{"compound": "cubic Sn2Ag", "space_group": "Fm-3m", "method": "PET-OMAD-S (machine-learned potential)", "remark": "without LO-TO splitting", "ω_max(Γ) [1/cm]": 112}
{"compound": "La3SnO", "space_group": "Pm-3m", "system": "-1.6% biaxial strain in the (001) plane", "method": "SevenNet-0 (machine-learned potential)", "E_strain [meV atom⁻¹]": 3.691, "avg. in-plane stress (+ = tension) [GPa]": -1.490}
{"compound": "rhombohedral ordered Ga0.5In0.5As", "space_group": "R-3m", "method": "PBEsol", "mean atomic volume [Å³/atom]": 21}
{"compound": "Cs2SbOF5", "space_group": "I4mm", "method": "LDA", "calculated lowest direct band-gap energy E_dir [eV]": 2.748}
{"compound": "Cs2SrF4", "space_group": "I4/mmm", "system": "+0.5% biaxial strain in the (001) plane", "method": "HSE06", "remark": "without LO-TO splitting", "ω_max(Γ) [1/cm]": 334}
{"compound": "rhombohedral ordered Sn0.2Si0.3Ge0.5", "space_group": "R3m", "method": "HSE06", "calculated band gap Eg [eV]": 0.4}
{"compound": "Mg3GeS4", "space_group": "I-42m", "method": "r²SCAN", "conduction-band effective mass [m0]": 0.54}
{"compound": "tetragonal ScMgSi2", "space_group": "P4/mmm", "system": "using the MgScGe2 cell parameters", "method": "MS-B86bl", "remark": "doubtful", "average electron speed at the Fermi level [10⁵ m/s]": 6.439}
{"compound": "rhombohedral TlNaO2", "space_group": "R3m", "method": "r2SCAN+rVV10", "calculated band gap Eg [eV]": 0.9}
{"compound": "TeSe2", "space_group": "R-3m", "system": "+1% uniaxial strain along [1-100]", "method": "rev-vdW-DF2", "mean atomic volume [Å³/atom]": 28}
{"compound": "tetragonal Ru4NbY3", "space_group": "P4/mmm", "method": "PET-OMat-S (machine-learned potential)", "lowest optical-branch frequency at the BZ center (negative for an imaginary mode) [1/cm]": 52.29}
{"compound": "rhombohedral HgCdSTe", "space_group": "R3m", "system": "-2.4% equibiaxial strain in (10-10)", "method": "r²SCAN", "(10-10) out-of-plane strain [%]": 2.694}
{"compound": "tetragonal Li5PS", "space_group": "P4/mmm", "method": "BEEF-vdW", "mean atomic volume [Å³/atom]": 14}
{"compound": "GeSi9", "space_group": "Imm2", "method": "PET-OMAD-S (machine-learned potential)", "Voigt–Reuss–Hill shear modulus [GPa]": 49.34, "Young's modulus (Voigt–Reuss–Hill average) [GPa]": 124.1, "Poisson's ratio (Voigt–Reuss–Hill average)": 0.258, "estimated Vickers hardness (empirical correlation) [GPa]": 7.450, "longitudinal sound velocity vl (polycrystalline) [km s⁻¹]": 7.533, "polycrystalline transverse sound velocity [km s⁻¹]": 4.301}
{"compound": "rhombohedral KFrI2", "space_group": "R-3m", "method": "HSE06", "length of lattice vector a [Å]": 5.312, "lattice constant c [Å]": 26.40, "crystal density [g/cm³]": 3.984, "mean nearest-neighbour distance [Å]": 3.706}
{"compound": "tetragonal In2AuSc3", "space_group": "P4/mmm", "method": "N12", "N(E) within ~0.2 eV of EF [states/eV per atom]": 0.900}